Q: What does rev-vdW-DF2 give for *AlCl₃ + *NiCl₂ → *AlCl₄ + *NiCl on Al-terminated NiAl(100) (remark: close to its periodic image, so may depend on the cell's size)?
A: The Ni-Cl distance in the transition state (breaking bond) is 2.96 Å, the Al-Cl distance in the transition state (forming bond) is 3.59 Å, the magnitude of the transition state's imaginary frequency (rigid slab) is 78 cm-1, the net Bader charge on the adsorbate in the transition state is -3.98 e and the zero-point correction to the forward barrier is -0.01 eV.

Task: estimate the rev-vdW-DF2 result for the reaction Ni(tmeda)Cl2* + Si* → Ni(tmeda)Cl* + SiCl* on Ni/Si-terminated NiSi(111) precovered with 2.6 Si per nm² (1.54 nm² cell, tmeda: tetramethylethylenediamine) (remark: further bonds break past the saddle).
Answer: Ni-Cl distance in the transition state (breaking bond) 4.28 Å, Cl-Si distance in the transition state (forming bond) 2.77 Å, magnitude of the transition state's imaginary frequency (rigid slab) 86 cm-1, net Bader charge on the adsorbate in the transition state -0.73 e and zero-point correction to the forward barrier -0.01 eV